Simulation summary

scandium niobium antimonide ScNbSb [Cmcm] / r2SCAN+rVV10 / ΔEf: -0.7 eV/atom
Ca3NCl3 [Pm-3m] / r2SCAN+rVV10 / ΔEf: -2.1 eV/atom
cerium aluminum carbide CeAl4C4 [I4/m] / r2SCAN meta-GGA / ΔEf: -0.3 eV/atom
lanthanum iridium arsenide LaIrAs [I4_1md] / r2SCAN meta-GGA / ΔEf: -1.2 eV/atom
copper zinc sulfide CuZnS2 [P-3m1] / r2SCAN meta-GGA / ΔEf: -0.6 eV/atom
ThNi intermetallic [I4_1/amd] / DFT (PBE) / ΔEf: -0.4 eV/atom
WSeBr [R3m] / r2SCAN+rVV10 / ΔEf: -0.4 eV/atom
Nd8HgS9F8 [I4/mmm] / r2SCAN meta-GGA / ΔEf: -3.1 eV/atom